Calculated properties

Crystal  Symmetry  System  Theory  Electron affinity (EA) [eV]
rhombohedral ordered Ga$_{0.25}$Al$_{0.75}$P$_{0.75}$As$_{0.25}$(11$\bar{2}$0) slab  No. 160  d$_{slab}$ = 7.8 Å  HSE06  4.05
beta-CsCl(001) slab  -  d$_{slab}$ = 3.4 Å  HSE06  1.02